Computed values

Calculations on a neutral In interstitial in InAlS3 (P63/mmc) (30-atom cell) with r2SCAN (remark: doubtful) yield a net μ_spin per cell of 0.000 μB and a maximum site-projected spin moment of 0.000 μB.
With r2SCAN+SOC, we obtain for a Pd atom occupying an Au lattice site in Sn3AuBa (I4mm) (1 in every 5 substituted) a density of states within about 0.4 eV of the Fermi energy of 0.289 states/eV per atom.
Calculations on La6P5S(010) (C2/m) (18.9 Å slab) with r2SCAN yield a density of states within about 0.2 eV of the Fermi energy of 0.266 states/eV per atom.
With LDA, we obtain for Co3Ni4Al7 (Pm) a density of states within about 0.4 eV of the Fermi energy of 0.538 states/eV per atom.
With rMGGAC, we obtain for CrZrCN (R3m) (remark: not the ground state) a density of states within about 0.4 eV of the Fermi energy of 0.214 states/eV per atom, a spin polarization near the Fermi level of 54.60 % and a maximum site-projected spin moment of 2.799 μB.
Calculations on a Cu atom occupying a Be lattice site in SnAg2BeSe4 (I-42m) (1 in every 4 substituted) with PET-OMAD-S (machine-learned potential) yield a ΔE_sub of 1.18 eV.
With r2SCAN, we obtain for Ta3Zr2Si4 (P2_1/c) a unit-cell edge length a of 6.856 angstrom, a cell length b of 6.850 angstrom and a c-axis length of 6.699 angstrom.
With LDA, we obtain for NbSnS2Se2 (P-3m1) a density of states within about 0.4 eV of the Fermi energy of 0.320 states/eV per atom.
With LDA, we obtain for an Ir atom occupying a Ru lattice site (next to 4 Co, 4 Nb and 4 Ru) in Co3Ru3NbTa (P-4m2) (x_Ir = 16.7%) a density of states within about 0.4 eV of the Fermi energy of 1.076 states/eV per atom.
Calculations on BeZn2CdSeTe3 (Cm) with PET-OMAD-S (machine-learned potential) yield an isotropic shear modulus μ (Hill approximation) of 22.25 GPa, a Hill-averaged Young's modulus of 58.16 GPa, a maximum zone-centre vibrational frequency of the computational cell of 440.3 cm⁻¹, a ΔE_mix vs. Cm BeZn3SeTe3 and Cm BeCd3SeTe3 of 9.992 meV per atom, a νH of 0.307 and an aggregate compressional wave velocity VP of 3.775 km s⁻¹.
With r2SCAN, we obtain for Al4CuCo2Ru (P4/mmm) a unit-cell edge length a of 4.111 angstrom and a c-axis length of 5.775 angstrom.
With r2SCAN, we obtain for a Zr atom occupying a Hf lattice site in Hf2Be17 (R-3m) (1 in every 4 substituted) a density of states within about 0.4 eV of the Fermi energy of 0.150 states/eV per atom.
With PBEsol, we obtain for Cu6La2Sr(10-10) (P6/mmm) (6.4 Å slab) a workfunction of 3.37 eV.
Calculations on MoW2 (I4/mmm) with HSE06 yield a density of states within about 0.2 eV of the Fermi energy of 0.365 states/eV per atom and an average electron speed at the Fermi level of 8.443 10⁵ m/s.
Calculations on Sc3Te4 (Pbam) with HSE12s yield a density of states within about 0.4 eV of the Fermi energy of 0.284 states/eV per atom.
With WC, we obtain for the (001) surface of SrSeO3 (P21/m) (6.2 Å film) a theoretical min. direct gap of 4.927 eV.
With r2SCAN, we obtain for Ga3In2P5 (C2) a unit-cell edge length a of 12.54 angstrom, a cell length b of 5.636 angstrom, a c-axis length of 8.876 angstrom and an interaxial angle β in the conventional cell of 134.7 °.
Calculations on a Ni atom occupying a Fe lattice site in AlFe2B2 (Cmmm) (1 in every 10 substituted) with optB88-vdW yield a density of states within about 0.4 eV of the Fermi energy of 0.478 states/eV per atom, a spin polarization near the Fermi level of -1.71 %, a net μ_spin per cell of 9.721 μB and a maximum site-projected spin moment of 1.234 μB.
With PBEsol, we obtain for Se substituting for Cl (site 2 of 4) in AgCl (R3m) (1 in 16) (remark: doubtful: the moment doesn't fit the electron count, so bands are partly filled on this k-mesh) a net μ_spin per cell of 0.556 μB and a maximum site-projected spin moment of 0.137 μB.
With LDA+U, we obtain for V2BiYO8(100) (I-4m2) (7.2 Å slab) a conduction band minimum below the vacuum level of 4.16 eV.
Calculations on NiRuY2 (P4/mmm) with PBEsol yield a lowest zone-center optical phonon frequency (negative if imaginary) of 91.08 cm⁻¹.
Calculations on the (010) surface of LaSeO3F (P21/m) (3.7 Å film) with HSE06 yield a theoretical min. direct gap of 5.380 eV.
Calculations on Al3Cu3Ag (R3m) with PET-MAD-S 1.6 (machine-learned potential) yield a B0 of 104 GPa.
Calculations on a Zn atom occupying a Mn lattice site in Mn2SrBaO5 (P4/mmm) (1 in every 8 substituted) with r2SCAN (remark: not the ground state) yield a unit-cell edge length a of 3.913 angstrom, a c-axis length of 7.778 angstrom, a ⟨d⟩ from the doped site to its 5 NNs of 2.059 angstrom and a ΔV_atom/V_atom of -0.144 %.